Simulation summary

PBEsol on r²SCAN geometries gives molybdenum diffusing by the vacancy mechanism in NiAl in Pm-3m (Al-substitutional, in a pair with V_Al, rich limits at Δμi = 0 or zero vacancy formation energy, whichever is reached first, without other compounds) (remark: the same calculation in r2SCAN missed its lab check; diffusion in real samples may be far faster) an Ea for diffusion, equilibrium cv, Ni-rich of 2.87 eV and an Ea for diffusion, equilibrium cv, Al-rich of 3.99 eV.

r2SCAN meta-GGA gives copper diffusing by the vacancy mechanism in TaSi2 in P6222 (Si-substitutional, in a pair with V_Si, rich limits at Δμi = 0 or zero vacancy formation energy, whichever is reached first, without other compounds) (remark: this method missed its lab check; diffusion in real samples may be far faster) an Ea for diffusion, equilibrium cv, Ta-rich of 2.47 eV and an Ea for diffusion, equilibrium cv, Si-rich of 3.16 eV.

RPBE on r²SCAN geometries gives iron diffusing by the vacancy mechanism in TiAl3 in I4/mmm (Al-substitutional, in a pair with V_Al, rich limits at Δμi = 0 or zero vacancy formation energy, whichever is reached first, without other compounds) (remark: the same calculation in r2SCAN missed its lab check; an upper bound; diffusion in real samples may be far faster) an Ea for diffusion, equilibrium cv, Ti-rich of 2.48 eV and an Ea for diffusion, equilibrium cv, Al-rich of 3.00 eV.

RPBE on r²SCAN geometries gives Hf migration by the vacancy mechanism in Hf in P63/mmc (self-diffusion) a diffusion activation energy at the equilibrium vacancy concentration of 3.23 eV.